Computed values

HgMg5S4Se2 [P3m1, No. 156], -3% isotropic strain within the (11-20) plane by DFT-PBEsol -> volume per atom 24 Å³/atom